Simulation summary

AsGeNaO5 (space group C2/c) | r2SCAN | number of 4s electrons per germanium atom in filled states: 0.6 | normalized first moment of the occupied Ge 4s projected density of states about the VBM: -8.12 eV | number of 4p electrons per germanium atom in filled states: 1.0 | normalized first moment of the occupied Ge 4p projected density of states about the VBM: -5.18 eV | number of 4s electrons per arsenic atom in filled states: 0.5 | normalized first moment of the occupied As 4s projected density of states about the VBM: -9.11 eV
FeGd2O7Sb (space group Imma) | r²SCAN+U | number of 5d electrons per gadolinium atom in filled states: 1.1 | normalized first moment of the occupied Gd 5d projected density of states about the VBM: -3.46 eV | number of 4f electrons per gadolinium atom in filled states: 7.1 | normalized first moment of the occupied Gd 4f projected density of states about the VBM: -3.23 eV | number of 3d electrons per iron atom in filled states: 5.6 | normalized first moment of the occupied Fe 3d projected density of states about the VBM: -5.76 eV
OsOBrCl (space group Imm2) | r²SCAN+rVV10 | number of 5d electrons per osmium atom in filled states: 6.1 | normalized first moment of the occupied Os 5d projected density of states about the VBM: -3.54 eV | number of 2p electrons per oxygen atom in filled states: 4.8 | normalized first moment of the occupied O 2p projected density of states about the VBM: -5.43 eV | number of 4p electrons per bromine atom in filled states: 5.1 | normalized first moment of the occupied Br 4p projected density of states about the VBM: -4.00 eV
Cl6LiReTl (space group P-31c) | r²SCAN+rVV10 | number of 6s electrons per thallium atom in filled states: 2.0 | normalized first moment of the occupied Tl 6s projected density of states about the VBM: -3.52 eV | number of 6p electrons per thallium atom in filled states: 0.7 | number of 5d electrons per rhenium atom in filled states: 4.9 | normalized first moment of the occupied Re 5d projected density of states about the VBM: -3.08 eV | number of 3p electrons per chlorine atom in filled states: 5.4
InSbSe3 (space group Cmc2_1) | r²SCAN+rVV10 | number of 5s electrons per indium atom in filled states: 1.1 | normalized first moment of the occupied In 5s projected density of states about the VBM: -6.20 eV | number of 5p electrons per indium atom in filled states: 1.6 | number of 5s electrons per antimony atom in filled states: 1.9 | normalized first moment of the occupied Sb 5s projected density of states about the VBM: -8.54 eV | number of 5p electrons per antimony atom in filled states: 2.5
AsCLiMnO7 (space group P2_1) | r²SCAN+U | number of 4p electrons per arsenic atom in filled states: 1.1 | normalized first moment of the occupied As 4p projected density of states about the VBM: -4.77 eV | number of 2p electrons per oxygen atom in filled states: 4.9 | normalized first moment of the occupied O 2p projected density of states about the VBM: -2.60 eV
BaIr2Mg2 (space group I4/mmm) | r2SCAN | number of 5p electrons per barium atom in filled states: 6.0 | barycentre of the filled part of the Ba 5p band referenced to the Fermi energy: -12.83 eV | number of 5d electrons per iridium atom in filled states: 8.6 | barycentre of the filled part of the Ir 5d band referenced to the Fermi energy: -1.87 eV
CuS3ScSn (space group Cmc2_1) | r2SCAN | number of 3d electrons per copper atom in filled states: 9.7 | normalized first moment of the occupied Cu 3d projected density of states about the VBM: -2.29 eV | number of 3d electrons per scandium atom in filled states: 1.7 | number of 5s electrons per tin atom in filled states: 1.9 | normalized first moment of the occupied Sn 5s projected density of states about the VBM: -5.79 eV | number of 5p electrons per tin atom in filled states: 1.6
Fe9LaSi4 (space group I4/mcm) | r2SCAN | number of 5d electrons per lanthanum atom in filled states: 2.4 | barycentre of the filled part of the La 5d band referenced to the Fermi energy: -2.57 eV | number of 4f electrons per lanthanum atom in filled states: 0.2 | barycentre of the filled part of the La 4f band referenced to the Fermi energy: -1.74 eV | number of 3d electrons per iron atom in filled states: 6.8 | barycentre of the filled part of the Fe 3d band referenced to the Fermi energy: -2.67 eV
Sr3LaMnCrO8 (space group Amm2) | r²SCAN+U | number of 3d electrons per chromium atom in filled states: 4.1 | normalized first moment of the occupied Cr 3d projected density of states about the VBM: -2.48 eV | number of 2p electrons per oxygen atom in filled states: 5.1 | normalized first moment of the occupied O 2p projected density of states about the VBM: -2.84 eV
BaZnGeO4 (barium zinc germanate) (space group P6_3) | r2SCAN | number of 4p electrons per germanium atom in filled states: 1.0 | normalized first moment of the occupied Ge 4p projected density of states about the VBM: -3.50 eV | number of 2p electrons per oxygen atom in filled states: 5.2 | normalized first moment of the occupied O 2p projected density of states about the VBM: -1.90 eV
ClEuHfO3 (space group C2/m) | r2SCAN | number of 2p electrons per oxygen atom in filled states: 4.9 | normalized first moment of the occupied O 2p projected density of states about the VBM: -2.08 eV | number of 3p electrons per chlorine atom in filled states: 5.4 | normalized first moment of the occupied Cl 3p projected density of states about the VBM: -1.87 eV
K2NiFe(CN)6 (space group Fm-3m) | r2SCAN | number of 3p electrons per potassium atom in filled states: 6.0 | normalized first moment of the occupied K 3p projected density of states about the VBM: -13.85 eV | number of 3d electrons per nickel atom in filled states: 8.2 | normalized first moment of the occupied Ni 3d projected density of states about the VBM: -1.82 eV | number of 3d electrons per iron atom in filled states: 6.8 | normalized first moment of the occupied Fe 3d projected density of states about the VBM: -1.50 eV
Mg9Rh4Sc11 (space group Cmmm) | r2SCAN | number of 3d electrons per scandium atom in filled states: 2.0 | barycentre of the filled part of the Sc 3d band referenced to the Fermi energy: -1.42 eV | number of 4d electrons per rhodium atom in filled states: 8.5 | barycentre of the filled part of the Rh 4d band referenced to the Fermi energy: -2.69 eV
FeNiTe2 (space group P-4m2) | r²SCAN+rVV10 | number of 5p electrons per tellurium atom in filled states: 4.4 | barycentre of the filled part of the Te 5p band referenced to the Fermi energy: -3.39 eV
BiFO2Zn (space group P4mm) | r2SCAN | number of 6s electrons per bismuth atom in filled states: 1.7 | normalized first moment of the occupied Bi 6s projected density of states about the VBM: -8.94 eV | number of 6p electrons per bismuth atom in filled states: 1.4 | normalized first moment of the occupied Bi 6p projected density of states about the VBM: -3.95 eV | number of 3d electrons per zinc atom in filled states: 9.9 | normalized first moment of the occupied Zn 3d projected density of states about the VBM: -4.83 eV